## thermal ALD of TiSi2 on Si-terminated C49-TiSi2(021) (axes a < c < b) from Ti(CH3)2Cp2, then Si3H8, doses: 10 Pa for 2 s then 100 Pa for 10 s, with 5 s purges
a mean-field microkinetic model on r2SCAN+rVV10//rev-vdW-DF2 (worse than guessing on published processes) results
remark: this model missed its lab check; the model has no sink for the precursor's carbon, so any that stays limits growth; no growth of TiSi2, with solid SiC favoured; that may be false, as this functional puts deposition too far uphill
net areal density of Si atoms added per cycle at 400 °C: 0.00 atoms/nm²
net areal density of Ti atoms added per cycle at 400 °C: 0.00 atoms/nm²

## a-In-Zn-O (cation ratio In:Zn = 1:3), Zn atom (bonded to 4 O; 3.82 Å from the defect) at an O vacancy holding one H (charge +1; as H on metal; the missing O was bonded to 1 In and 3 Zn; nearest metals Zn at 1.8 Å, In at 2.1 Å, Zn at 2.5 Å, Zn at 2.6 Å and Zn at 2.9 Å)
LAK on r2SCAN geometries results
remark: such values missed their lab check; a learned potential made the glass; the sign means little, as η is near 1
QCC C_Q for Zn-67: -15.5 MHz

## rocksalt-structured Zn0.67Mg0.33O with substitutional Ge (4.17% of cation sites) and charge-compensating cation vacancies (4.17% of cation sites), σ = 0, single SQS configuration, Zn28Mg16Ge2O48
DFT (r2SCAN) results
remark: not checked against measurements
lattice parameter a: 4.240 Å

## an extra Co atom in amorphous Nb2O5, charge +3, Fermi level at mid-gap, mean over cells' lowest sites
HSE06 on r2SCAN geometries results
remark: not checked against measurements; a learned potential made the glass; the glass settled further in some cells
solution energy with a gas-phase Co atom as reference: -5.75 eV

## α-cristobalite SiO2(101) with 4.9 single silanols per nm², reaction O-Fe(C5H5)* + NH3 → O-Fe(NH2)* + CpH (co-reactant's ligand exchange; following O-H* + FeCp2 → O-Fe(C5H5)* + CpH; the grafted Fe is bonded to one O and one OH of the surface), 1.63 nm² cell
rev-vdW-DF2//r2SCAN+rVV10 results
remark: not checked against measurements
precursor-state adsorption energy before reaction (negative = bound): -0.87 eV
net reaction energy including product desorption, from separated reactants to separated products: 0.63 eV
energy of the separated products relative to the separated reactants, at the best site found: 0.60 eV
energy of reaction from isolated reactants to adsorbed products, before any product desorbs: -0.39 eV
energy cost of desorbing the gaseous product from the surface: 1.02 eV

## cubic BAs, Ir-for-B substitution (Ir(B))
DD-RSH-CAM results
nearest-neighbour Ir–As distance, charge state 0: 2.26 Å
off-center displacement of Ir (charge state 0): 0.29 Å
nearest-neighbour Ir–As distance, charge state -1: 2.27 Å
off-center displacement of Ir (charge state -1): 0.29 Å

## reaction Pt(CH2CHCH2)2(g) + SiH3N(CH3)2(g) → PtSi(s) + 2 CH3CHCH2(g) + CH3NCH2(g) + H2(g)
r2SCAN+rVV10//rev-vdW-DF2 results
remark: this method missed its lab check, putting depositions too far uphill
reaction energy (electronic): -1.95 eV
reaction Gibbs energy at 200 °C with all gaseous species at partial pressures of 1 bar: -3.46 eV
reaction Gibbs energy at 300 °C with all gaseous species at partial pressures of 1 bar: -3.76 eV
reaction Gibbs energy at 400 °C with all gaseous species at partial pressures of 1 bar: -4.05 eV

## the reaction Si2Cl6* → 2 SiCl3* on Ni/Si-terminated NiSi(111) precovered with 6.9 CO per nm², 1.16 nm² cell
RPBE//rev-vdW-DF2 results
remark: the surface itself rearranges; only an estimate, as no saddle converged
transition-state level on the energy profile, with the gas-phase reactant as zero: 4.60 eV

## zinc-blende GaP (F-43m), N on P's site next to a vacancy of Ga, charge -1, spin 1, about C3v symmetry, nucleus: N with 3 Ga at 1.91 Å, part of the defect, 4.12 Å from the atom with the most spin
r2SCAN on HSE06 geometries results
remark: in a test radical the isotropic part was over 25% off the all-electron value
a_iso(¹⁴N): -0.18 MHz
dipolar hyperfine coupling T of ¹⁴N (A∥ = A_iso + 2T): -0.02 MHz

## H/Si0.5Ge0.5(100)-(2×1) at a coverage of one H on each dimer atom, etch step (*Ge)(*Si)(*SiH)GeF + HF(g) + H2O(g) → (*Si)(*SiH)GeF2 + *GeH + H2O(g) (HF breaking the Ge-Ge back bond, with H2O as the proton's relay), reacting Ge (pre-reaction bonds Ge–F 1.77, Ge–Si 2.40/2.47, Ge–Ge 2.44 Å), 2.44 Å bond broken, 1.22 nm² slab cell
rev-vdW-DF2//r2SCAN+rVV10 results
remark: not checked against measurements; one random arrangement of the alloy
energy change on co-adsorbing the two unreacted molecules (negative means bound): -1.00 eV
reaction energy ΔE_r (free reactants → free products): 0.19 eV
ΔE_rxn from isolated reactants to adsorbed products (before desorption): -0.16 eV
energy required to desorb the volatile reaction product: 0.35 eV

## Al-for-Zr substitution at the (100)-plane 180° ferroelectric domain wall in o-phase (Pca2_1) ZrO2, same tetragonal distortion in both domains, no polar-layer offset, q = -1, defect at nonpolar parent coordinates (0, 0, 0), 51 Å² of DW per defect, DW motion without O leaving its cation tetrahedron
LDA on r2SCAN+rVV10 geometries results
remark: not checked against measurements; the fixed cell favours places midway through a step; depends on the cell's width; uncorrected for its images' field, which can attract the wall
overall migration barrier of the domain wall past the defect in the easier direction: 0.391 eV
overall activation energy for the domain wall to cross the defect, harder direction: 0.398 eV

## alpha-Al2O3, C-for-Al substitution adjacent to a Mg-for-Al substitution (C(Al)–Mg(Al)), charge +1, spin 1/2, about C1 symmetry, nucleus: O with 3 Al at 1.77 to 1.87 Å, 2.61 Å from the atom with the most spin
hybrid DFT (HSE06) results
site-projected net spin of p character (PAW sphere): 0.028 electrons